Calculated properties

r2SCAN gives a Zn atom (with a share of the trapped electrons; neighbours O at 1.99, 2.00 and 2.02 Å; nearest metal Ga at 2.44 Å; 1.86 Å from the defect) at an O vacancy holding one H (charge -1; as H on metal; the missing O was bonded to 3 In and 1 Ga; nearest metals Ga at 1.5 Å, Zn at 1.9 Å, Ga at 2.2 Å, Zn at 3.2 Å and Ga at 3.3 Å) in amorphous InGaZnO4 (remark: such values missed their lab check; a learned potential made the glass; metals trap two of the electrons, and in HSE06 such forms are almost never as stable as charge +1) a ⁶⁷Zn NMR quadrupolar coupling parameter C_Q of -18.1 MHz and an EFG asymmetry parameter η of 0.48.